DFT results

2H-WSe₂, O dopant on a Se site, 2H polytype, at the measured lattice, charge 0, atom: Se with 3 W at 2.52 to 2.53 Å, 4.2 Å from the defect by HSE06 ΔSCF on r2SCAN geometries (remark: such values missed their lab check, which had only other elements) -> core-level Se 3d binding-energy shift (relative to the perfect crystal) 0.07 eV